DFT results

silicon adatom on the mixed palladium–silicon termination of Fe2P-type Pd2Si(11-21), surface atoms displaced to the lowest-energy structure found in the as-cut cell | RPBE (remark: the same calculation in r2SCAN missed its lab check on pure metals' adatoms; the crystal distorts easily, so it may depend on the cell; the path runs obliquely to this direction) | activation energy for migration along [11-2]: 0.60 eV | Ea of diffusion ∥ [11-2], formation energy included, stoichiometric crystal at 300 °C: 1.34 eV | migration energy perpendicular to [11-2]: 0.60 eV | Q⊥ (E_f + Em) for diffusion perpendicular to [11-2], stoichiometric crystal at 300 °C: 1.34 eV
β-silicon nitride, iron diffusing interstitially, path: the lowest for long-range travel along one line, charge +1 | HSE (remark: not checked against measurements) | migration barrier: 0.56 eV | migration volume ΔVm = ∂Em/∂P: 0.6 Å³
monoclinic ZrO2 in P21/c, C migration by the vacancy mechanism, path: the lowest for long-range travel along one line, on O's site, paired with a vacancy of O, charge 0 | HSE (remark: not checked against measurements) | migration barrier: 2.56 eV | migration volume ΔVm = ∂Em/∂P: 10.5 Å³ | biaxial strain sensitivity of the activation energy for migration, (001) plane, tension positive: 99 meV/% | strain coefficient of the migration energy under uniaxial tension along [100]: -202 meV/%
HfZrO4 in Pc, B migration by the interstitial mechanism, an ordered alloy, path: the lowest for long-range travel along one line, charge +3 | HSE (remark: not checked against measurements) | migration barrier: 0.75 eV
AlTi2C in P6_3/mmc, No. 194, ruthenium diffusing by the vacancy mechanism, on the Al sublattice, in a pair with one Al vacancy | optB86b-vdW on r²SCAN geometries (remark: not checked against measurements; a lower path may be missing; activation energies built on it missed their lab check) | migration energy in the (001) plane: 0.83 eV | highest transition-state energy among the impurity hops, referenced to the ground-state impurity–vacancy complex: 0.40 eV
titanium nitride, V_{N}-mediated C_{N} diffusion, path: the lowest for long-range travel | r²SCAN (remark: not checked against measurements) | migration barrier: 4.54 eV
CuAu-I ordered In0.5Ga0.5As in P-4m2, No. 115, sodium diffusing interstitially, an ordered alloy, path: the lowest for long-range travel within one plane, charge +1 | HSE (remark: not checked against measurements) | migration barrier: 0.81 eV
Ru2Al3 in I4/mmm, interstitial Al | RPBE (remark: the same calculation in r2SCAN missed its lab check on diffusion in compounds; uses lower magnetic states in which it wasn't relaxed) | in-plane migration energy Em (⊥ c): 0.01 eV | activation enthalpy of diffusion perpendicular to c, ΔHf + ΔHm, at stoichiometry and 300 °C: 4.83 eV
copper dialuminide in I4/mcm, No. 140, gold diffusing by the vacancy mechanism, on the Al sublattice, in a pair with one Al vacancy | r²SCAN (remark: not checked against measurements; an upper bound; activation energies built on it missed their lab check) | diffusion barrier along [001]: 0.49 eV | upper-bound migration barrier for diffusion in the (110) plane: 0.70 eV | upper bound on the migration barrier for three-dimensional diffusion: 0.90 eV | highest transition-state energy among the impurity hops, referenced to the ground-state impurity–vacancy complex: 0.45 eV
Mo in Im-3m, Mo vacancy, in a larger cell of 250 sites | RPBE (remark: the same calculation in r2SCAN missed its lab check on diffusion in compounds, but not in pure metals) | migration barrier: 1.20 eV
lutetium monosilicide in Cmcm, No. 63, lutetium self-interstitial | GGA-PBEsol (remark: the same calculation in r2SCAN missed its lab check on diffusion in compounds; its lowest form is Lu on Si's site plus Si interstitial) | migration energy along a: 0.93 eV | Ea for diffusion ∥ a, including the formation energy, stoichiometric material at 300 °C: 7.32 eV | Em (∥ a) from the lowest metastable minimum on the path: 0.88 eV | Em along b: 1.72 eV | E_f + Em for diffusion along [010], stoichiometric crystal at 300 °C: 8.10 eV | b-direction migration barrier Em (reference: lowest metastable intermediate on the path): 1.67 eV
wurtzite AlN in P63mc, Ge migration by the interstitial mechanism, path: the lowest for long-range travel within one plane, charge 0 | GGA-PBEsol (remark: not checked against measurements) | migration barrier: 1.01 eV
corundum (alumina), V_{Al}-mediated Hf_{Al} diffusion, path: the lowest for long-range travel within one plane, charge -2 | HSE (remark: not checked against measurements) | migration barrier: 2.55 eV | migration volume ΔVm = ∂Em/∂P: 4.5 Å³ | biaxial strain sensitivity of the activation energy for migration, (001) plane, tension positive: -227 meV/% | lower limit over orientations of the slope of hopping barrier versus tensile strain, uniaxial loading along [100]: -170 meV/% | (∂Em/∂ε)_max over orientations, uniaxial stress along [100], tension positive: 8 meV/%
c-boron arsenide, nitrogen diffusing interstitially, path: the lowest for long-range travel, charge -1 | r²SCAN (remark: not checked against measurements) | migration barrier: 1.43 eV
Ru adatom on the (0001) surface of hcp Ru, bulk-truncated surface | RPBE (remark: the same calculation in r2SCAN missed its lab check) | migration barrier: 0.59 eV | activation energy of diffusion, formation plus migration: 1.78 eV
Si adatom on the Si termination of C49-ZrSi2(021), surface atoms displaced to the lowest-energy structure found in the as-cut cell | RPBE (remark: the same calculation in r2SCAN missed its lab check on pure metals' adatoms; uses lower magnetic states in which it wasn't relaxed) | activation energy for migration along [100]: 0.35 eV | Ea of diffusion ∥ [100], formation energy included, stoichiometric crystal at 300 °C: 0.56 eV | Em along [100] (from the lowest metastable state on the path): 0.26 eV